Computed values

ωB97M-V//r²SCAN+rVV10 predicts that the reaction O-[C3H9Si]* + Hf(OiPr)4 → O-Hf(OiPr)3* + [C3H9Si]OiPr (Hf(OiPr)4 = tetraisopropoxohafnium) at a full inhibitor layer of (dimethylamino)trimethylsilane (bound by SiMe3(NMe2) + H* → SiC3H9* + C2H7N; 2.8 per nm²) on amorphous SiO2 with 4.1 OH/nm² (1.45 nm² supercell) (remark: not checked against measurements; an unconfirmed saddle; one patch of a glass that a learned potential made; the slab has a lower form) has a ΔETS (vs. separated reactants) of 0.91 eV and a surface reaction barrier starting from the adsorbed state of 1.85 eV.
rev-vdW-DF2//r²SCAN+rVV10 gives the reaction HfCl4 → HfCl3* + Cl* at a full inhibitor layer of ethanol (bound by EtOH + OH* → C2H5O* + H2O; 5.9 per nm²), less one molecule per cell, on amorphous HfO2 with 6.7 OH/nm² (1.19 nm² supercell) (remark: not checked against measurements; one patch of a glass that a learned potential made; the top may be a constrained point on the way into the layer) a ΔETS (vs. separated reactants) of -0.47 eV and a change in transition-state energy due to the inhibitor (inhibited − uninhibited, most favorable site on each) of 1.29 eV.
optB88-vdW//r²SCAN+rVV10 gives the reaction N-H* + MoO2Cl2 → N-MoO2Cl* + HCl at a full inhibitor layer of trichloro(propyl)silane (bound by Si(nPr)Cl3 + H* → SiC3H7Cl2* + HCl; 2.6 per nm²) on amorphous Si3N4 surface with 4.3 NH2 nm⁻² and 4.3 NH nm⁻² (1.16 nm² supercell) (remark: not checked against measurements; from a constrained structure, not a true saddle; its edge-sharing tetrahedra may be unusually reactive; one patch of a glass that a learned potential made; the products lie above the transition state; the slab has a lower form) a ΔETS (vs. separated reactants) of 0.33 eV.
optB88-vdW//r²SCAN+rVV10 gives the reaction Hf(NMe2)4 → C8H23HfN4* + H* (by C-H scission; Hf(NMe2)4 = tetrakis(dimethylamido)hafnium) at a full inhibitor layer of thiophene (bound by thiophene → C4H4S*; 2.5 per nm²) on clean Ru(0001) surface (1.57 nm² supercell) (remark: not checked against measurements) a ΔETS (vs. separated reactants) of -0.51 eV, a surface reaction barrier starting from the adsorbed state of 0.58 eV, a change in transition-state energy due to the inhibitor (inhibited − uninhibited, most favorable site on each) of 2.22 eV and an E(adsorbed products) − E(separated reactants) of -0.68 eV.
HSE06-D3(BJ)//r²SCAN+rVV10 gives the reaction SiH3(nBu) → SiH2(nBu)* + H* (SiH3(nBu) = butylsilane) on amorphous Al2O3 with 7.2 OH/nm² (1.11 nm² supercell) (remark: r2SCAN+rVV10 missed its lab check on barriers; one patch of a glass that a learned potential made; the slab has a lower form) a ΔETS (vs. separated reactants) of 0.03 eV.
r²SCAN+rVV10 gives the reaction Hf(MeCp)2Me(OMe) → C14H19HfO* + H* (by C-H scission; Hf(MeCp)2Me(OMe) = methoxo(methyl)bis(methylcyclopentadienyl)hafnium) at a full inhibitor layer of pyridine (bound by pyridine → C5H4N* + ½ H2; 4.7 per nm²), less one molecule per cell, on clean W(110) surface (1.48 nm² supercell) (remark: not checked against measurements; the reference layer relaxed to a lower form) a ΔETS (vs. separated reactants) of 0.49 eV, a surface reaction barrier starting from the adsorbed state of 1.51 eV and a change in transition-state energy due to the inhibitor (inhibited − uninhibited, most favorable site on each) of 3.42 eV.
r²SCAN+rVV10 predicts that the reaction Mo(NtBu)2(NMe2)2 → Mo(NtBu)2(NMe2)* + NMe2* (Mo(NtBu)2(NMe2)2 = bis(tert-butylimido)bis(dimethylamido)molybdenum) at a full inhibitor layer of aniline (bound by aniline → C6H6N* + ½ H2; 4.5 per nm²), less one molecule per cell, on bare TiN(100) (1.78 nm² cell) (remark: not checked against measurements; a higher saddle may lie on the way; from a constrained structure, not a true saddle; the inhibitors move aside, over an unknown barrier) has a ΔETS (vs. separated reactants) of 2.21 eV, a surface reaction barrier starting from the adsorbed state of 2.95 eV and a change in transition-state energy due to the inhibitor (inhibited − uninhibited, most favorable site on each) of 5.24 eV.